Within M05, Mg2GaPN4 (space group Pmn2_1) (biaxial ε∥ = +1.6%, (001) plane) is found to have a calculated band gap of 5.02 eV.
Ca2Zn4Al3Ga (space group C222) was studied in DFT (LDA), where its formation energy equals -0.35 eV/atom.